First-principles data

1. LaCuZnGe₂ [No. 119], lattice fixed to that of SrCuZnGe₂: r2SCAN density of electronic states g(E) within roughly 0.2 eV on either side of the Fermi level 0.422 states/eV per atom
2. ZrRh₄Ga₃ [No. 166], -2% biaxial strain parallel to (0001): PBEsol density of electronic states g(E) within roughly 0.2 eV on either side of the Fermi level 0.514 states/eV per atom, E_strain 11.22 meV/atom, average of the two in-plane principal stresses (tension taken as positive) -6.072 GPa
3. Mg₃Au₄Ga [No. 123]: rMS-RPBEl density of electronic states g(E) within roughly 0.2 eV on either side of the Fermi level 0.280 states/eV per atom
4. IrAlO4 [I41md], -2% uniaxial strain along [110]: PBEsol volume per atom 9.7 A^3/atom
5. Y₄ZrN₅ [No. 87]: PBEsol E_f -1.93 eV atom⁻¹
6. SrCa₄MgS₆ [No. 12]: r2SCAN computed band gap 2.93 eV
7. WPt7 [Fm-3m]: EAM (force field) volume per atom 15.3 A^3/atom
8. Mg4BiSe2Cl [I4/mmm]: PBEsol E_f -0.95 eV atom⁻¹